Simulation summary

Calculations on a neutral Ga antisite on the Al site (13-fold site) in RuGa2Al6 [P31m, #157] (simulation box of 27 atoms) with r2SCAN yield a DOS near EF (about ±0.4 eV) of 0.253 states/eV per atom.
Calculations on Hf2Cr3Si [P6_3/mmc, #194] with rev-vdW-DF2 yield a DOS near EF (about ±0.4 eV) of 0.928 states/eV per atom.
Calculations on a neutral Ag monovacancy in RuAg2Zn5 [Fmmm, #69] (simulation box of 32 atoms) with r2SCAN-L yield a DOS near EF (about ±0.4 eV) of 0.350 states/eV per atom.
With PBEsol, we obtain for a neutral Zn vacancy (site 2 of 2) in MgIr4Zn2Ga [P4/mmm] (32-atom cell) a DOS near EF (about ±0.4 eV) of 0.739 states/eV per atom.
Calculations on Gd substituting for La in LaY2Ni4Zn2 [C2/m, #12] (1-in-4 replacement) with r2SCAN yield a DOS near EF (about ±0.4 eV) of 0.652 states/eV per atom, a spin polarization near the Fermi level of 1.89 %, a net magnetic moment of the simulation cell (spin only) of 7.378 μB and a largest local spin magnetic moment μ_spin of 7.108 μB.
With rSCAN, we obtain for Ta substituting for W (site 1 of 2) in W2Ru5Co [Amm2] (1 in 8) a DOS near EF (about ±0.4 eV) of 0.939 states/eV per atom.
Calculations on I substituting for Te (site 1 of 3) in Hf2TiTe6 [P-3m1] (1 in 24) with HSE06+D3(BJ) yield a DOS near EF (about ±0.4 eV) of 0.271 states/eV per atom.
With MGGAC, we obtain for a neutral Zr monovacancy in Zr3MnAl3Si2 [P-62m, #189] (simulation box of 27 atoms) a DOS near EF (about ±0.4 eV) of 0.482 states/eV per atom, a spin polarization near the Fermi level of -8.74 %, a net magnetic moment of the simulation cell (spin only) of 5.532 μB and a largest local spin magnetic moment μ_spin of 2.994 μB.
With HSE06, we obtain for La2GaAl2Si3 [Pm, #6] a DOS near EF (about ±0.4 eV) of 0.342 states/eV per atom.
With AM05, we obtain for Al substituting for Sn in MoSn2 [I4/mcm, #140] (1-in-16 replacement) a DOS near EF (about ±0.4 eV) of 0.533 states/eV per atom.
With PBEsol, we obtain for a neutral Pd vacancy in VPdNi6 [P4/mmm] (32-atom cell) a DOS near EF (about ±0.4 eV) of 1.286 states/eV per atom, a spin polarization near the Fermi level of -16.10 %, a net magnetic moment of the simulation cell (spin only) of 3.688 μB and a largest local spin magnetic moment μ_spin of 0.291 μB.
Calculations on Si substituting for Sb (site 3 of 3) in Ga4AlSb5 [F222, #22] (1-in-15 replacement) with r2SCAN yield a DOS near EF (about ±0.4 eV) of 0.372 states/eV per atom.
With r2SCAN+D3(BJ)-ATM, we obtain for a neutral Mo-on-Si antisite (next to 10 Mo) in Mo10Si5P [C2] (32-atom cell) a DOS near EF (about ±0.4 eV) of 0.638 states/eV per atom.
Calculations on Cu substituting for Ag in Nb2MoRu4Ag [P4/mmm, #123] (1-in-4 replacement) with r2SCAN yield a DOS near EF (about ±0.4 eV) of 0.721 states/eV per atom.
Calculations on Sb substituting for Se (site 7 of 8) in Ta2WMoSe8 [P1] (1 in 16) with OFR2 (remark: doubtful: the cells may differ in a second way, such as a distortion that only some of them made, so their differences needn't come from the stated change) yield a DOS near EF (about ±0.4 eV) of 0.489 states/eV per atom.
With vdW-DF-cx, we obtain for Ti2AlC MAX phase [P6_3/mmc, #194] a DOS near EF (about ±0.4 eV) of 0.402 states/eV per atom.
With BEEF-vdW, we obtain for HfFe4Al8 [I4/mmm, #139] a DOS near EF (about ±0.4 eV) of 0.517 states/eV per atom, a spin polarization near the Fermi level of -20.41 % and a largest local spin magnetic moment μ_spin of 1.308 μB.
With r2SCAN, we obtain for HfTa2Si2 [P4/mbm] a DOS near EF (about ±0.4 eV) of 0.259 states/eV per atom.
Calculations on Au substituting for Al in Pd2Al [Pnma, #62] (1-in-8 replacement) with AM05 yield a DOS near EF (about ±0.4 eV) of 0.367 states/eV per atom.
With PBEsol, we obtain for chromium metal (Cr) [Im-3m, #229] a DOS near EF (about ±0.4 eV) of 0.783 states/eV per atom.
With HSE06, we obtain for a neutral C monovacancy (site 2 of 3) in Zr2Ti3C5 [R-3m, #166] (simulation box of 40 atoms) a DOS near EF (about ±0.4 eV) of 0.141 states/eV per atom.
Calculations on WMo3Ru12 [P-6m2, #187] with HSE06 yield a DOS near EF (about ±0.4 eV) of 0.830 states/eV per atom.
With r2SCAN, we obtain for Ge substituting for Ga in Mg4In5Ga [P4/mmm, #123] (1-in-4 replacement) a DOS near EF (about ±0.4 eV) of 0.356 states/eV per atom.
Calculations on S substituting for N (site 1 of 5) in InAl5N5As [P3m1] (1 in 15) with r2SCAN yield a DOS near EF (about ±0.4 eV) of 0.116 states/eV per atom.
With EV93, we obtain for SrZnBi2 [I4/mmm, #139] (remark: doubtful) a DOS near EF (about ±0.4 eV) of 0.218 states/eV per atom.
Calculations on CaCuAs [I4_1md, #109] with HSE06 yield a DOS near EF (about ±0.4 eV) of 0.130 states/eV per atom.
With HSE06, we obtain for a neutral Cu vacancy in BaPd2Cu3 [P6/mmm] (36-atom cell) a DOS near EF (about ±0.4 eV) of 0.244 states/eV per atom.
Calculations on Pb2TiNbO6 [Fm-3m, #225] with r2SCAN+SOC yield a DOS near EF (about ±0.4 eV) of 0.330 states/eV per atom.
Calculations on Hg substituting for Al in TiCu2Al [Fm-3m, #225] (1-in-8 replacement) with HSE12s yield a DOS near EF (about ±0.4 eV) of 0.291 states/eV per atom.
Calculations on LaRhSn5 [P4/mmm, #123] with rev-vdW-DF2 yield a DOS near EF (about ±0.4 eV) of 0.492 states/eV per atom.
Calculations on P substituting for S in AuCu2GaS4 [I-42m] (1 in 16) with HSEsol yield a DOS near EF (about ±0.4 eV) of 0.434 states/eV per atom.
Calculations on B substituting for C (next to 3 Hf and 3 Zr) in Hf2Zr3C2N3 [R3m, #160] (1-in-8 replacement) with r2SCAN yield a DOS near EF (about ±0.4 eV) of 0.219 states/eV per atom.